baddeleyite (zirconium oxide), defect pair of a magnesium-for-zirconium substitution and a chlorine-for-oxygen substitution, q = -2, S = 1/2, 3-fold coordinated O site with a mean Zr–O distance of 2.09 Å, approximate C1 symmetry / HSE06 hybrid DFT / total spin population on the Cl atoms: 0.01 electrons / total spin population on the Mg atoms: 0.00 electrons / total spin population on the O atoms: 0.29 electrons / total spin population on the Zr atoms: 0.70 electrons